Simulation summary

Within vdW-DF2, In(EtCp) adsorbed on bare Cu(111) (not dissociated, surface concentration 1.14E14 cm-2) is found to have a shortest interfacial In-Cu bond, adsorbate In to substrate Cu of 2.86 Å.